Formula & Symmetry & Case & Theory & Remark & Result \\
\hline
4H(b)-TaSe2 & - & tantalum-site scandium (site 1 of 2), 1 out of 16 & BEEF-vdW & doubtful: the cells may differ in a second way, such as a distortion that only some of them made, so their differences needn't come from the stated change & substitution energy -1.89 eV \\
Mg2Hg4S2TeSe3 & P1, #1 & - & r2SCAN meta-GGA & - & volume 28.1 Å³ per atom \\
Sn3Ge2Si & Cm, #8 & - & DFT (PBEsol) & - & density of states within about 0.2 eV of the Fermi level 0.020 states/eV per atom \\
Zr2V3Mn & R-3m, #166 & - & r2SCAN meta-GGA & - & density of states within about 0.4 eV of the Fermi level 1.039 states/eV per atom \\
Eu2RuH6(110) & Fm-3m, #225 & t_film = 7.8 Å & DFT (PBEsol) & - & net moment 1.56 μB per atom \\
Ta2WMo6 & - & (100) thin film, film thickness ~12 Å, plane indexed on the ordered lattice, Nb replacing the outermost Mo atoms & N12 & - & computed band gap 0.00 eV \\
Hf2CSn & R3m & (11-20) surface, 4.9 Å film & r2SCAN meta-GGA & - & work function 3.47 eV \\
Cd2OSe(110) & Cmc21, #36 & t_film = 3.6 Å & PET-OMat-S (machine-learned potential) & - & surface energy 0.18 J/m² \\
2H-MoTe2 & - & molybdenum-site calcium, 1 out of 8 & rev-vdW-DF2 & doubtful & net spin moment of the cell 0.276 μB; largest spin moment on one atom 0.059 μB \\
Ga6AlInSe4S4 & Cm, #8 & - & SOGGA & doubtful: it includes the strain energy of another functional's geometry & energy of formation -0.57 eV per atom \\
Mg2Pt9Ni & P4/mmm, #123 & magnesium-site lithium, 1 out of 8 & r2SCAN meta-GGA & - & lattice constant a 3.893 Å; lattice constant c 11.71 Å; mean distance from the doped site to its 12 nearest neighbours 2.749 Å; change in volume per atom -0.170 % \\
Zr4S5SeTe2 & Pm, #6 & two-dimensional structure, 1-layer slab & mBEEF & - & ionization potential 5.54 eV \\
SrAl2Ge2 & Fmmm, #69 & - & DFT (PBEsol) & - & volume 21.4 Å³ per atom \\
Ta2MoPd & P4/mmm & (110) surface, 11.4 Å film & EAM (force field) & - & surface energy 1.94 J/m² \\
LaIrCoSi2 & I-4m2, #119 & neutral silicon monovacancy, 25-atom supercell & HSEsol & - & density of states within about 0.4 eV of the Fermi level 0.369 states/eV per atom \\
K2P3 & Fddd & - & r²SCAN+D3(BJ)-ATM & - & computed widest gap near the Fermi level 1.259 eV; computed gap between filled and empty levels 1.259 eV \\